Task: estimate the HSE06 on r2SCAN geometries result for an O atom (neighbours Ga at 1.87 Å (which has 4 O), Ga at 1.92 Å (4 O), In at 2.11 Å (5 O); 2.56 Å from the defect) at an O vacancy (charge +2; the missing O was bonded to 2 In and 2 Ga; nearest metals Ga at 2.2 Å, In at 2.3 Å, Ga at 2.3 Å, In at 2.7 Å and Zn at 3.0 Å) in amorphous InGaZnO4 (remark: such values missed their lab check; a learned potential made the glass; includes a lasting rearrangement of the glass).
Answer: ¹⁷O quadrupolar coupling constant C_Q 6.79 MHz and quadrupolar asymmetry parameter ηQ 0.33